Relaxed structures from a DFT study of the aqueous cleavage of the Ge-Ge bond of Ge(OH)3-GeH3 (a cluster model of germanium) by acid hydrolysis with H3O⁺; 3 further explicit waters

They can include metastable forms and fragments. Learned potentials proposed many of the starting structures.

The reactants' complex (2 Ge, 15 H and 7 O atoms, charge +1, singlet), relaxed in B3LYP-D4 in a continuum of water:
24
pbc="F F F"
O -1.162 -1.107 0.865
Ge 0.46 -1.446 0.143
O 0.252 -0.803 -1.534
O 1.473 -0.158 0.907
Ge 1.284 -3.738 0.33
O -1.014 2.738 -0.196
O 0.156 1.796 -2.267
O -2.797 0.969 0.292
O 0.613 2.276 1.722
H -1.308 -1.552 1.715
H -0.12 -1.452 -2.153
H 2.426 -0.288 0.776
H 0.411 -4.6 -0.589
H 1.144 -4.145 1.802
H 2.749 -3.722 -0.123
H -0.526 2.411 -1.043
H -3.336 0.741 -0.481
H -0.351 2.615 0.582
H 1.062 2.121 -2.384
H 0.243 0.834 -2.039
H -1.773 2.06 -0.027
H -2.247 0.166 0.482
H 0.992 1.398 1.459
H 1.366 2.886 1.76

The products' complex (2 Ge, 15 H and 7 O atoms, charge +1, singlet), relaxed in B3LYP-D4 in a continuum of water:
24
pbc="F F F"
O -0.362 3.145 -1.259
Ge 0.345 1.62 -0.714
O -0.27 0.186 -1.596
O 2.082 1.465 -1.086
Ge -3.255 -0.402 0.735
O 0.737 -1.895 -0.33
O 3.094 -1.071 -0.693
O 0.212 -0.978 2.054
O -0.028 1.593 1.005
H -0.153 3.348 -2.186
H -1.242 0.174 -1.648
H 2.617 2.166 -0.678
H -2.848 0.125 2.121
H -3.054 0.705 -0.316
H -4.736 -0.82 0.757
H 0.245 -1.213 -0.887
H 1.743 -1.653 -0.481
H 0.529 -1.638 0.629
H 2.861 -0.13 -0.887
H 3.518 -1.411 -1.497
H 0.08 0.697 1.407
H -0.624 -1.273 2.451
H -2.385 -1.617 0.37
H 0.893 -1.124 2.731

An intermediate (2 Ge, 15 H and 7 O atoms, charge +1, singlet), relaxed in B3LYP-D4 in a continuum of water:
24
pbc="F F F"
O -1.751 -1.61 0.738
Ge -0.007 -1.537 1.075
O 0.556 -2.63 2.339
O 0.452 0.104 1.582
Ge 2.677 1.428 -0.32
O 0.046 -0.013 -2.198
O -2.155 0.527 -0.94
O 0.641 -1.922 -0.55
O -1.237 1.898 1.031
H -2.298 -1.587 1.542
H 0.306 -3.557 2.178
H 1.268 0.475 1.064
H 3.938 0.752 -1.017
H 1.887 1.671 -1.713
H 3.272 2.903 -0.282
H 0.723 0.699 -2.011
H 0.332 -0.816 -1.634
H -2.26 -0.317 -0.434
H -2.989 0.697 -1.408
H -1.709 1.481 0.225
H 1.594 -2.122 -0.549
H -0.845 0.283 -1.795
H -1.897 2.02 1.74
H -0.545 1.173 1.339

An intermediate (2 Ge, 15 H and 7 O atoms, charge +1, singlet), relaxed in B3LYP-D4 in a continuum of water:
24
pbc="F F F"
O -1.694 1.321 -0.385
Ge -0.797 -0.618 -0.133
O -0.11 0.061 1.407
O 0.251 -0.307 -1.562
Ge -2.938 -1.786 -0.2
O 0.353 2.965 -0.584
O 0.425 -2.235 0.129
O 2.89 -1.423 0.2
O 2.219 1.25 0.673
H -2.264 1.409 -1.167
H -0.683 0.752 1.775
H -0.002 0.508 -2.023
H -3.699 -1.372 1.065
H -3.652 -1.311 -1.471
H -2.644 -3.29 -0.229
H 0.292 3.799 -0.094
H -0.972 2.026 -0.465
H 1.093 2.469 -0.163
H 1.411 -1.969 0.161
H 0.241 -2.75 0.933
H 2.801 -0.444 0.295
H 3.337 -1.561 -0.65
H 1.416 0.854 1.094
H 2.725 1.653 1.395

The reactants' complex (2 Ge, 15 H and 7 O atoms, charge +1, singlet), relaxed in B3LYP-D4 in a continuum of water:
24
pbc="F F F"
O -1.212 -0.573 -0.63
Ge -0.198 0.391 0.67
O -0.527 -0.851 1.921
O 1.405 0.063 -0.104
Ge -1.17 2.632 0.661
O 1.229 1.369 2.556
O -1.607 0.692 -2.862
O 2.032 -2.604 -0.378
O -0.545 -2.987 -1.063
H -0.963 -1.565 -0.801
H -0.21 -0.572 2.795
H 2.114 0.571 0.322
H 0.003 3.616 0.614
H -1.98 2.76 1.955
H -2.055 2.725 -0.587
H 1.962 0.792 2.826
H -1.346 -0.101 -1.52
H 1.65 2.216 2.334
H -0.818 0.724 -3.427
H -1.784 1.619 -2.63
H 2.661 -2.711 -1.107
H 1.904 -1.63 -0.283
H -0.967 -3.597 -0.439
H 0.422 -2.979 -0.823
